r2SCAN meta-GGA predicts that Hf<sub>5</sub>VC<sub>3</sub> (C2/m) has a formation energy per atom of -0.61 eV atom⁻¹.
r2SCAN meta-GGA gives Hf<sub>5</sub>Ge<sub>3</sub> (P6<sub>3</sub>/mcm) a formation energy per atom of -0.75 eV atom⁻¹.
r2SCAN meta-GGA predicts that Mn<sub>5</sub>Ge (Cmmm) has a formation energy per atom of -0.09 eV atom⁻¹.
r2SCAN meta-GGA predicts that Y<sub>5</sub>Ti<sub>3</sub>N<sub>8</sub> (R-3m) has a formation energy per atom of -1.81 eV atom⁻¹.
r2SCAN meta-GGA gives Li<sub>2</sub>ThPt<sub>2</sub> (I4/mmm) a formation energy per atom of -0.86 eV atom⁻¹.
r2SCAN meta-GGA gives Sc<sub>4</sub>Cu<sub>2</sub>In<sub>5</sub> (P2/m) a formation energy per atom of -0.44 eV atom⁻¹.
r2SCAN meta-GGA predicts that VFeSb (F-43m) (nonmagnetic calculation) has a formation energy per atom of -0.11 eV atom⁻¹.
r2SCAN meta-GGA gives hexagonal close-packed zirconium a formation energy per atom of 0.01 eV atom⁻¹.
r2SCAN meta-GGA gives YNiSi (Pnma) a formation energy per atom of -0.83 eV atom⁻¹.
r2SCAN meta-GGA gives Hf<sub>4</sub>GaC<sub>2</sub> (P6<sub>3</sub>/mmc) a formation energy per atom of -0.79 eV atom⁻¹.
r2SCAN meta-GGA predicts that MnCo<sub>2</sub>Ga<sub>8</sub> (Cmmm) has a formation energy per atom of -0.15 eV atom⁻¹.
r²SCAN+rVV10 predicts that cesium fluorosulfite (CsSO<sub>2</sub>F) (P2<sub>1</sub>/m) has a formation energy per atom of -1.96 eV atom⁻¹.
r2SCAN meta-GGA gives LiTiAl6 (Fm-3m) a formation energy per atom of -0.24 eV atom⁻¹.
r²SCAN+rVV10 predicts that HfTaSe4 (C2/m) has a formation energy per atom of -1.20 eV atom⁻¹.
r2SCAN meta-GGA gives La<sub>4</sub>Mg (I4/mmm) a formation energy per atom of -0.07 eV atom⁻¹.
r2SCAN meta-GGA predicts that indium germanate (In<sub>2</sub>Ge<sub>2</sub>O<sub>7</sub>) (Fd-3m) has a formation energy per atom of -1.84 eV atom⁻¹.
r2SCAN meta-GGA predicts that SrPd<sub>2</sub>Si<sub>2</sub> (I4/mmm) has a formation energy per atom of -0.76 eV atom⁻¹.
When C (diamond, Fd-3m) is measured, the formation enthalpy is 1.895 kJ/mol (298 K). r²SCAN+rVV10 gives graphite (carbon) (P6<sub>3</sub>/mmc) a formation energy per atom of 0.00 eV atom⁻¹.
r2SCAN meta-GGA gives Ti<sub>7</sub>Al (P-6m2) a formation energy per atom of -0.11 eV atom⁻¹.
r2SCAN meta-GGA predicts that dinickel nitride (Ni<sub>2</sub>N) (P4/mmm) has a formation energy per atom of 0.09 eV atom⁻¹.
r2SCAN meta-GGA gives YNiOs (Imma) a formation energy per atom of -0.35 eV atom⁻¹.
r2SCAN meta-GGA predicts that Mn3Co4Al (I4/mmm) has a formation energy per atom of -0.23 eV atom⁻¹.
r2SCAN meta-GGA gives Sc<sub>2</sub>Hf<sub>3</sub>N<sub>4</sub> (P-3m1) a formation energy per atom of -1.90 eV atom⁻¹.
r2SCAN meta-GGA predicts that Ti3SiC2 (P63/mmc) has a formation energy per atom of -0.93 eV atom⁻¹.
r2SCAN meta-GGA predicts that Sc2CuAl3 (R-3m) has a formation energy per atom of -0.52 eV atom⁻¹.
r²SCAN+rVV10 predicts that CuAu-I ordered InGaAs2 (P-4m2) has a formation energy per atom of -0.38 eV atom⁻¹.
r2SCAN meta-GGA predicts that B2 MnNi (Pm-3m) has a formation energy per atom of -0.29 eV atom⁻¹.
r2SCAN meta-GGA gives La<sub>3</sub>CuGe<sub>3</sub> (Imm2) a formation energy per atom of -0.83 eV atom⁻¹.
r2SCAN meta-GGA gives Sr<sub>2</sub>PdSn<sub>6</sub> (Cmce) a formation energy per atom of -0.52 eV atom⁻¹.
r2SCAN meta-GGA gives MnAl2Si (P63/mmc) a formation energy per atom of -0.19 eV atom⁻¹.
r2SCAN meta-GGA predicts that Sr4Al6O12Te (I-43m) has a formation energy per atom of -3.23 eV atom⁻¹.
r²SCAN+rVV10 gives BaCdSbF (P4/nmm) a formation energy per atom of -2.05 eV atom⁻¹.